polar orthorhombic (Pca21) ZrO2 with Al on 6.25% of the cation sites and Ta on 6.25% of the cation sites, clamped to the polar phase's (001) plane at -2% biaxial strain, in its own lowest orientation, one quasi-random Zr28Al2Ta2O64 cell by r2SCAN+rVV10 -> cell volume normalized per cation site 33.56 Å^3, (σ_xx + σ_yy)/2 with z along the plane normal, tensile positive 0.8 GPa
polar orthorhombic (Pca21) ZrO2 with Er on 6.25% of the cation sites and compensating vacancies on 1.56% of the O sites, (001) film at 0% biaxial strain, one quasi-random Zr30Er2O63 cell, lowest unconstrained path found for polarization reversal in 32 formula units by r2SCAN+rVV10 (remark: 4f levels left out) -> average volume per cation in the transition-state structure 34.25 Å^3, theoretical VBM–CBM gap (at the transition state) 4.17 eV
AlN (wurtzite), Zn content 8.33% and Hf content 8.33% of cation sites, biaxially strained (-3%) (0001) film, single Al40Zn4Hf4N48 SQS, coherent polarization reversal through the layered hexagonal phase by r2SCAN+rVV10 -> average volume per cation in the transition-state structure 19.40 Å^3, c/a at the transition state 1.553, theoretical VBM–CBM gap (at the transition state) 2.66 eV
polar orthorhombic ZrO2 (space group 29) with cation-site Lu at 6.25% and compensating O vacancies on 1.56% of the O sublattice, (111) film, 0% biaxial strain, one Zr30Lu2O63 SQS, lowest-barrier unconstrained switching path found, 32 f.u. by r2SCAN+rVV10 -> average volume per cation in the transition-state structure 34.08 Å^3, theoretical VBM–CBM gap (at the transition state) 4.20 eV
cation-codoped polar orthorhombic HfO2 containing Sr (3.12% of cation sites) and Ta (6.25% of cation sites), fully relaxed, one Hf29Ta2SrO64 SQS, uniform switching through the tetragonal P4_2/nmc structure by r2SCAN+rVV10 -> average volume per cation in the transition-state structure 33.41 Å^3, theoretical VBM–CBM gap (at the transition state) 4.42 eV
In-substituted wurtzite GaN (16.7% cation-site substitution), biaxially strained (+1%) (0001) film, single Ga40In8N48 SQS, coherent polarization reversal through the layered hexagonal phase by r2SCAN+rVV10 -> average volume per cation in the transition-state structure 23.36 Å^3, c/a at the transition state 1.545, theoretical VBM–CBM gap (at the transition state) 1.83 eV
polar orthorhombic ZrO2 (space group 29) with cation-site La at 6.25% and compensating O vacancies on 1.56% of the O sublattice, (001) thin film, in-plane biaxial strain -2%, one Zr30La2O63 quasirandom supercell, homogeneous ferroelectric switching along the Pbcm path in which O²⁻ penetrates the cation planes by r2SCAN+rVV10 -> average volume per cation in the transition-state structure 33.37 Å^3, theoretical VBM–CBM gap (at the transition state) 3.77 eV
B1-phase AlN with Li occupying 12.5% and P occupying 12.5% of cation sites, zero stress, one Al36Li6P6N48 special quasirandom structure (SQS) by r2SCAN+rVV10 -> cell volume normalized per cation site 16.38 Å^3
polar orthorhombic HfO2 (space group 29) with cation-site Sc at 6.25% and compensating O vacancies on 1.56% of the O sublattice, ε = -2% (biaxial), (001) film, Hf30Sc2O63 SQS supercell, uniform P reversal along the tetragonal-mediated path by r2SCAN+rVV10 -> average volume per cation in the transition-state structure 32.17 Å^3, theoretical VBM–CBM gap (at the transition state) 4.54 eV
AlN (wurtzite), Be content 8.33% and Sn content 8.33% of cation sites, cell relaxed to zero stress, single Al40Be4Sn4N48 SQS, all units switched together via the layered hexagonal phase by r2SCAN+rVV10 -> average volume per cation in the transition-state structure 19.97 Å^3, c/a at the transition state 1.303, theoretical VBM–CBM gap (at the transition state) 2.57 eV
polar orthorhombic HfO2 (space group 29) with cation-site In at 6.25% and compensating O vacancies on 1.56% of the O sublattice, (001) film, 0% biaxial strain, one Hf30In2O63 SQS, lowest-barrier unconstrained switching path found, 32 f.u. by r2SCAN+rVV10 -> average volume per cation in the transition-state structure 33.39 Å^3, theoretical VBM–CBM gap (at the transition state) 4.10 eV
tin-doped ZrO2 in the polar Pca2_1 phase, Sn on 6.25% of cation sites, ε = 0% (biaxial), (111) film, Zr30Sn2O64 SQS supercell, uniform P reversal along the tetragonal-mediated path by r2SCAN+rVV10 -> average volume per cation in the transition-state structure 34.03 Å^3, theoretical VBM–CBM gap (at the transition state) 4.44 eV
antipolar orthorhombic Pbca HfO2 with a tin cation fraction of 6.25%, in-plane lattice fixed to the polar phase's (001) plane at +2% biaxial strain, most stable orientation of this phase, one Hf30Sn2O64 special quasirandom structure by r2SCAN+rVV10 -> cell volume normalized per cation site 33.56 Å^3, (σ_xx + σ_yy)/2 with z along the plane normal, tensile positive 8.1 GPa
ZnO, layered hexagonal, buckling suppressed by constraint, Ca dopant on 25% of cation sites, pinned to the wurtzite polymorph's (0001) surface mesh, biaxial in-plane strain of +1%, cation disorder from a single Zn36Ca12O48 SQS by r2SCAN+rVV10 -> cell volume normalized per cation site 23.84 Å^3, lattice constant ratio (c/a) 1.396, (σ_xx + σ_yy)/2 with z along the plane normal, tensile positive -9.4 GPa
polar orthorhombic Hf0.5Zr0.5O2 (space group 29) with cation-site Ba at 3.12% and compensating O vacancies on 1.56% of the O sublattice, ε = -3% (biaxial), (001) film, Zr16Hf15BaO63 SQS supercell, uniform P reversal, spacer and polar layers trading places by r2SCAN+rVV10 -> average volume per cation in the transition-state structure 32.52 Å^3, theoretical VBM–CBM gap (at the transition state) 4.23 eV
cation-codoped polar orthorhombic HfO2 containing La (6.25% of cation sites) and Nb (6.25% of cation sites), (001) thin film, in-plane biaxial strain 0%, one Hf28La2Nb2O64 quasirandom supercell, homogeneous ferroelectric switching along the Pbcm path in which O²⁻ penetrates the cation planes by r2SCAN+rVV10 -> average volume per cation in the transition-state structure 33.12 Å^3, theoretical VBM–CBM gap (at the transition state) 3.61 eV
cation-codoped polar orthorhombic Hf0.5Zr0.5O2 containing Mg (6.25% of cation sites) and W (6.25% of cation sites), stress-free, one Hf14Zr14Mg2W2O64 SQS, homogeneous ferroelectric reversal, oxygen shifting across the cation planes via the Pbcm phase by r2SCAN+rVV10 -> average volume per cation in the transition-state structure 32.44 Å^3, theoretical VBM–CBM gap (at the transition state) 2.78 eV
tetragonal (P42/nmc) HfO2 with Sc on 3.12% of the cation sites and P on 3.12% of the cation sites, stress-free, one quasi-random Hf30ScPO64 cell by r2SCAN+rVV10 -> cell volume normalized per cation site 32.94 Å^3
cation-codoped polar orthorhombic ZrO2 containing La (9.38% of cation sites) and V (9.38% of cation sites), zero stress, one Zr26La3V3O64 special quasirandom structure (SQS) by r2SCAN+rVV10 (remark: the polar phase is strongly distorted) -> cell volume normalized per cation site 35.14 Å^3, mean polar displacement of the anions from their fluorite sites 0.187 Å
layered hexagonal ZnO co-doped with 4.17 cat% Na and 4.17 cat% Y, held flat, zero stress, one Zn44Na2Y2O48 special quasirandom structure (SQS) by r2SCAN+rVV10 -> cell volume normalized per cation site 23.01 Å^3, lattice constant ratio (c/a) 1.297
B1-phase ZnO with Na occupying 8.33% and In occupying 8.33% of cation sites, zero stress, one Zn40Na4In4O48 special quasirandom structure (SQS) by r2SCAN+rVV10 -> cell volume normalized per cation site 19.98 Å^3
tetragonal (P42/nmc) HfO2 with Mg on 6.25% of the cation sites and Mo on 6.25% of the cation sites, stress-free, one quasi-random Hf28Mg2Mo2O64 cell by r2SCAN+rVV10 (remark: the tetragonal cell is distorted, and is tetragonal only on average) -> cell volume normalized per cation site 33.01 Å^3
tetragonal P42/nmc Hf0.5Zr0.5O2 co-doped with Al on 6.25% of cation sites and H on 3.12% of anion sites, zero stress, one Hf15Zr15Al2O62H2 special quasirandom structure (SQS) by r2SCAN+rVV10 (remark: the tetragonal cell is distorted, and is tetragonal only on average) -> cell volume normalized per cation site 33.17 Å^3
B1-phase GaN with Be occupying 12.5% and Sn occupying 12.5% of cation sites, zero stress, one Ga36Be6Sn6N48 special quasirandom structure (SQS) by r2SCAN+rVV10 -> cell volume normalized per cation site 19.46 Å^3
wurtzite AlN with Y on 33.3% of the cation sites, (0001) film at +3% biaxial strain, one quasi-random Al32Y16N48 cell, lowest unconstrained path found for polarization reversal in 48 formula units by r2SCAN+rVV10 -> average volume per cation in the transition-state structure 25.87 Å^3, c/a at the transition state 1.460, theoretical VBM–CBM gap (at the transition state) 2.72 eV
Al- and H-doped o-ZrO2 (Pca2₁), Al on 3.12% of cation sites and H on 1.56% of anion sites, zero stress, one Zr31AlO63H special quasirandom structure (SQS) by r2SCAN+rVV10 -> cell volume normalized per cation site 33.66 Å^3, mean polar displacement of the anions from their fluorite sites 0.275 Å
AlN (wurtzite), In content 8.33% and Gd content 8.33% of cation sites, cell relaxed to zero stress, single Al40In4Gd4N48 SQS, all units switched together via the layered hexagonal phase by r2SCAN+rVV10 (remark: 4f levels left out) -> average volume per cation in the transition-state structure 21.61 Å^3, c/a at the transition state 1.289, theoretical VBM–CBM gap (at the transition state) 2.78 eV
Y-substituted wurtzite Al0.67Sc0.33N (16.7% cation-site substitution), (0001) film, +2% biaxial strain, one Al24Sc16Y8N48 SQS, lowest-barrier unconstrained switching path found, 48 f.u. by r2SCAN+rVV10 -> average volume per cation in the transition-state structure 25.15 Å^3, c/a at the transition state 1.388, theoretical VBM–CBM gap (at the transition state) 2.19 eV
polar orthorhombic HfO2 (space group 29) with cation-site Ca at 6.25% and compensating O vacancies on 3.12% of the O sublattice, (111) thin film, in-plane biaxial strain +2%, one Hf30Ca2O62 quasirandom supercell, homogeneous ferroelectric switching along the Pbcm path in which O²⁻ penetrates the cation planes by r2SCAN+rVV10 -> average volume per cation in the transition-state structure 33.69 Å^3, theoretical VBM–CBM gap (at the transition state) 3.91 eV
polar orthorhombic (Pca21) HfO2 with Y on 6.25% of the cation sites and Ta on 6.25% of the cation sites, (001) film at -2% biaxial strain, one quasi-random Hf28Y2Ta2O64 cell, uniform polarization reversal through the tetragonal structure by r2SCAN+rVV10 -> average volume per cation in the transition-state structure 32.44 Å^3, theoretical VBM–CBM gap (at the transition state) 4.34 eV
rock salt GaN with Ca on 33.3% of the cation sites and Nb on 16.7% of the cation sites, stress-free, one quasi-random Ga24Ca16Nb8N48 cell by r2SCAN+rVV10 -> cell volume normalized per cation site 23.83 Å^3
antipolar Pbca Hf0.5Zr0.5O2 co-doped with 6.25% Y on the cation sublattice and 3.12% H on the anion sublattice, zero stress, one Hf15Zr15Y2O62H2 special quasirandom structure (SQS) by r2SCAN+rVV10 -> cell volume normalized per cation site 33.53 Å^3